Formula	Space group	System	Functional	Remark	Result
H12Si108 model of a-Si:H with 10% H	-	one Ar atom, saddle point at one simulation cell's bottleneck, 12-membered Si ring, centred 1.52 Å from the closest atom of the pristine glass, closest contact Ar···H 2.39 Å	r²SCAN+rVV10	a learned potential made the glass; bonds of the glass change	Ar Bader charge -0.08 e; maximum host-atom displacement 1.13 Å; distortion energy of the glass matrix 3.40 eV
a single Rh adatom at an A step (with a square microfacet), with Mg in every second site of its edge, of Rh(111)	-	-	transition-state theory on PBEsol	the same calculation in r2SCAN+rVV10 missed its lab check on barriers; the adatom is metastable, as it's lower once it enters or rearranges the surface; the added element's arrangement is assumed; the prefactor is assumed, and may be tenfold off	exchange rate per path for step descent at 25 °C 2.9e+08 s⁻¹; exchange rate per path for step descent at 100 °C 1.8e+09 s⁻¹; exchange rate per path for step descent at 250 °C 1.4e+10 s⁻¹; exchange rate per path for step descent at 400 °C 4.3e+10 s⁻¹
SiFI3(ads) on CoSi(100) with Co/Si termination	-	-	optB88-vdW//rev-vdW-DF2	the same calculation in rev-vdW-DF2 missed its lab check	surface binding energy of the adsorbate, Eb (negative if bound) -2.85 eV; formation energy (gas-phase reference states: HF, SiH4, HI, H2) -6.12 eV
capture of a free electron by vapor-phase W(CO)5(OH2) with dissociation to W(CO)5⁻ + H2O	-	-	PBE0-D3(BJ)//ωB97X-D3(BJ)	not checked against measurements	thermochemical threshold at 0 K -1.37 eV
wurtzite ZnO with 66.7% Mg on the cation sublattice	-	single-domain (0001) epitaxial film, -2% biaxial strain, alloy modeled by one Mg32Zn16O48 SQS	GGA-PBEsol	not checked against measurements	C11 202 GPa; C12 116 GPa; C13 99 GPa; C33 204 GPa; C44 40 GPa
stepped Ru(10-15) with one Ru atom at a depth of 0.8 Å replaced by W	-	-	rev-vdW-DF2	-	vertical position of W above the clean surface's outermost atoms -0.74 Å; deviation of the tungsten atom from the regular lattice position 0.02 Å; d_min(W–Ru) 2.58 Å; W Bader charge 0.73 e; maximal displacement magnitude among host atoms 0.03 Å
wurtzite AlN	-	interstitial hydrogen complexed with a vacant aluminum site (H_{i}–Vac_{Al}), charge 0, spin 1, about Cs symmetry, nucleus: Al with 4 N at 1.83 to 1.92 Å, 3.15 Å from the atom with the most spin, mean of 2 alike	PBEsol on HSE06 geometries	-	²⁷Al nuclear quadrupole coupling constant (NQCC) -5.51 MHz; Voronoi atomic spin population ρ 0.001 electrons
dissociative electron capture by HfF2(OH)2 in the gas phase giving HfF2(OH) + OH⁻	-	-	CCSD(T)//ωB97X-D3(BJ)	not checked against measurements	thermochemical threshold at 0 K 3.99 eV
single gas-phase pair of neutral Sb and Cs atoms	-	lowest-energy electronic solution found, vs. two non-interacting atoms	scalar-relativistic r²SCAN	not checked against measurements	interaction potential at an internuclear distance of 0.8 Å 790.9 eV; interaction potential at an internuclear distance of 0.9 Å 507.2 eV; interaction potential at an internuclear distance of 1 Å 328.3 eV; interaction potential at an internuclear distance of 1.1 Å 218.2 eV; interaction potential at an internuclear distance of 1.2 Å 149.1 eV; interaction potential at an internuclear distance of 1.3 Å 104.0 eV
an isolated pair of neutral Rh and Xe atoms	-	lowest electronic state found, head-on collision, by centre-of-mass energy	scalar-relativistic r²SCAN	not checked against measurements	internuclear separation at closest approach for E = 1 eV 2.147 Å; internuclear separation at closest approach for E = 3 eV 1.985 Å; internuclear separation at closest approach for E = 10 eV 1.756 Å; internuclear separation at closest approach for E = 30 eV 1.507 Å; internuclear separation at closest approach for E = 100 eV 1.230 Å; internuclear separation at closest approach for E = 300 eV 0.981 Å
a-InGaZnO (In:Ga:Zn = 2:1:3)	-	O atom (bonded to 1 In and 3 Zn; 3.94 Å from the defect) at interstitial H (charge +1; as a hydroxyl; nearest metals Zn at 2.3 Å, In at 2.3 Å, Zn at 2.4 Å, Ga at 2.7 Å and Zn at 3.0 Å)	HSE06 on r²SCAN geometries	such values missed their lab check; a learned potential made the glass	¹⁷O quadrupolar coupling constant C_Q -3.10 MHz
orthorhombic Li2PtH2	Immm, orthorhombic	a is the shortest and c the longest lattice vector	r²SCAN	-	lattice constant a 3.025 Å; b 3.233 Å; c-axis lattice parameter 10.056 Å
extra Se atom on the S side of free-standing Janus monolayer WSSe in the 2H phase	-	-	HSE	-	charge state with the lowest formation energy at midgap EF 0.00 e; only stable charge state q 0.00 e
Ge(100)-(2×1), with one SH and one H on each dimer, and every SH on the same side of the row	-	recoil ejection of Ge(SH) from the surface, surface-normal impulse toward the vacuum on all of Ge(SH), linked to the slab by 3 Ge–Ge bonds, its Ge located 2.38 Å below the uppermost atom, 1.28 nm² cell at 0 K	r²SCAN molecular dynamics	this method missed its lab check on differences between elements' cohesive energies; the threshold for a recoil of one of its atoms alone could be quite different	recoil energy threshold 6.75 eV; recoil threshold energy normalised by the frozen-atom removal energy 1.35
pristine molybdenum (110) substrate	-	reacted Si(nPr)(OMe)3 (split into C5H13O2Si (on Mo) and CH3O (on Mo)), 0.65 nm⁻² coverage	r²SCAN on r²SCAN+rVV10 geometries	other products may be lower	work function of the adsorbate-covered surface 3.54 eV
a-In-Zn-O (cation ratio In:Zn = 1:1)	-	O vacancy (charge +1; the missing O was bonded to 1 In and 3 Zn; nearest metals In at 1.7 Å, Zn at 2.2 Å, Zn at 2.4 Å, Zn at 2.9 Å and Zn at 3.3 Å)	LAK on r²SCAN geometries	not checked against measurements; a learned potential made the glass; it may ionize in a larger cell; this form is never the stable one in HSE06	standard deviation σ of the entire In, Ga and H hyperfine pattern in ESR 374.2 mT; residual In, Ga and H hyperfine-induced ESR width without the dominant nucleus (SD of the full spectrum about its centre) 7.8 mT; PR_spin (fraction of cell, ≈160 atoms) 0.051
third transition state in the aqueous cleavage of the Si-Ge bond of SiF3-GeH3 (a cluster model of SiGe) by F⁻	-	3 further explicit waters, etchant at 1 mol/L, associative path; at this point: Si-Ge breaks	B3LYP-D4/C-PCM	-	interatomic distance r(Si-Ge) for the bond to the departing group 3.713 Å; absolute value of the imaginary frequency 42 1/cm
Cl-terminated Si(111)	-	reaction SiH4(g) + Cl* → H* + SiH3Cl(g) (exchange with a surface group; the two bonds swap partners) at a surface Si atom, surface cell area 1.15 nm²	HSE06-D3(BJ)//r²SCAN+rVV10 with a CCSD(T) cluster correction	not checked against measurements	energy of adsorption before reaction, with negative values for bound states -0.16 eV; net reaction energy including product desorption, from separated reactants to separated products -0.03 eV; energy of the adsorbed products relative to the separated reactants, before desorption -0.31 eV; E_des of the gaseous product 0.28 eV
gaseous Se(NCO)2	-	name: bis(isocyanato)selenium	r²SCAN-D4//ωB97X-D3(BJ)	not checked against measurements	IP_vert 8.98 eV; adiabatic ionization energy (AIE) 8.59 eV; vertical electron affinity (VEA) 0.42 eV; EA (adiabatic) 2.38 eV; VDE of the anion 3.56 eV
cubic W	Im-3m, cubic	stretched equally in all directions within (110), thickness unconstrained	r²SCAN	not checked against measurements; approximate; only a few wavevectors were tested	ideal strength (true stress, limited by elastic instability) 29.9 GPa; in-plane equibiaxial strain ΔL/L0 at which the lattice first becomes unstable 9.6 %
orthorhombic NiSi	Pnma, orthorhombic	free-standing 1.17 nm thick (010) film, 7-atomic-layer slab, ordered H adsorption on the top side at a coverage of 3.5 × 10¹⁴ atoms/cm², conduction along [001] at 300 K	PBEsol on rescaled r²SCAN geometries	not checked against measurements	conductance per unit width in the ballistic limit 5.46 G₀/nm; ballistic conductance per unit cross-sectional area 0.363 ×10¹⁵ S/m²; area-normalized ballistic conductance relative to bulk 0.710; conductivity normalised by its bulk value at the same constant τ 0.381; fraction of the adsorbate-free film's ballistic conductance along the same lattice direction 0.794
the reaction CNH2* → CNH* + H* on Si-terminated NiSi2(111)	-	-	rev-vdW-DF2	not checked against measurements	surface reaction energy ΔE, each adsorbate in its own cell -0.16 eV
CF on am-Al2O3 with a surface OH concentration of 7.2×10¹⁴ cm⁻²	-	coverage 0.90 per nm², reacted: split into C (on O) and F (on Al), 1 C-F bond opened	ωB97M-V//r²SCAN+rVV10	not checked against measurements; one small patch, and a learned potential made the glass; the surface is metastable, as it has a lower form; other products may be lower	reactive chemisorption energy, gas-phase reference (negative = exothermic) -2.19 eV
gaseous Zn(HCOO)(CH3)	-	-	ωB97X-D3(BJ)	-	μ 0.11 D